Simulation summary

Task: estimate the DFT-LDA result for C6H8N2 [P21/c] (remark: doubtful: it includes the strain energy of another functional's geometry).
Answer: formation energy -0.12 eV/atom

Q: What does r²SCAN give for C14H12N2O4 [P-1] (remark: doubtful: it includes the strain energy of another functional's geometry)?
A: The formation energy is -0.30 eV/atom.

Task: estimate the r²SCAN result for TiBi2RuO6 [R3].
Answer: formation energy -1.70 eV/atom

Task: estimate the r²SCAN result for Zr2CdN [Cmcm].
Answer: formation energy -1.10 eV/atom